Computed values

When NaScS2 (sodium scandium sulfide) [R-3m, No. 166] is calculated with r2SCAN, the theoretical density is 2.73 g/cm³, the E_compound − E_competing phases is -168 meV per atom and the cohesive energy Ec is 4.77 eV/atom.